First-principles data

With DFT (PBEsol), we obtain for Zn3P2O8 (space group P-1) (-2.25% axial strain in the [010] direction) an effective mass of electrons of 0.42 m₀.

Calculations on Li2SnF6 (space group P321) ((10-10) in-plane biaxial strain of +2%, no out-of-plane cell relaxation) with MACE-MPA-0 (machine-learned potential) yield an E(ε) − E(0) of 1.809 meV per atom and an average in-plane stress (tensile positive) of 0.946 GPa.

With TM, we obtain for Hf2FeSi (space group Amm2) a density of states within about 0.2 eV of the Fermi energy of 0.606 states/eV per atom and an avg. Fermi velocity v_F of 2.656 10⁵ m/s.

Calculations on Pt2CuAl (space group P2/m) (uniaxial ε_[001] = +2%, ε_⊥ = 0) with DFT (r2SCAN) yield a density of states within about 0.2 eV of the Fermi energy of 0.456 states/eV per atom, an avg. Fermi velocity v_F of 5.421 10⁵ m/s and a uniaxial stress (+ tensile, − compressive) of 4.987 GPa.

With r2SCAN+rVV10, we obtain for W3S2 (space group I4/mmm) a calculated electronic band gap of 0.00 eV.

Calculations on a 2D form of HfZrTi2Se8 (uniaxial ΔL/L_0 = -0.5% along the in-plane direction orthogonal to a shortest lattice vector) with N12-SX yield an E_vac − E_VBM of 5.59 eV.

Calculations on Sn3Ge3Se5Te (space group P4mm) (+1.6% (001) biaxial strain) with AM05 yield a volume per atom of 25.9 Å³ per atom.

With DFT (PBEsol), we obtain for Sn4GeSiC2 (space group Pm) (at 8 gigapascals) a density of states within about 0.2 eV of the Fermi energy of 0.270 states/eV per atom.

Calculations on Li2HgSiS2Se2 (space group Fmm2) with DFT (r2SCAN) yield an effective mass of electrons of 0.22 m₀.

With HSE06+D3(BJ), we obtain for C10H8N2S (space group P-1) an effective mass of electrons of 2.56 m₀.

Calculations on UOsGa5 (space group P4/mmm) with DFT (LDA) yield a calculated electronic band gap of 0.00 eV.

With DFT (LDA), we obtain for MoSiC2 (space group P-4m2) (at 5 gigapascals) a density of states within about 0.2 eV of the Fermi energy of 0.673 states/eV per atom and an avg. Fermi velocity v_F of 3.926 10⁵ m/s.

Calculations on CaAlCl6 (space group Fm-3m) with DFT (LDA) yield a density of states within about 0.2 eV of the Fermi energy of 0.903 states/eV per atom.

Calculations on Cr3Fe5 (space group Cmmm) with optPBE-vdW (remark: doubtful) yield a density of states within about 0.2 eV of the Fermi energy of 1.104 states/eV per atom, a degree of spin polarisation around E_F of -19.10 % and a largest on-site spin moment of 1.161 μ_B.

With GW (G0W0@PBEsol), we obtain for NbMo (space group Pm-3m) a density of states within about 0.2 eV of the Fermi energy of 0.578 states/eV per atom and an avg. Fermi velocity v_F of 8.308 10⁵ m/s.

Calculations on Fe5PbAl4 (space group P4/mmm) with SevenNet-l3i5 (machine-learned potential) yield a stiffness matrix element C11 of 246.6 GPa, a stiffness matrix element C12 of 121.4 GPa, a stiffness matrix element C13 of 124.0 GPa, a stiffness matrix element C33 of 234.9 GPa and a stiffness matrix element C44 of -31.59 GPa.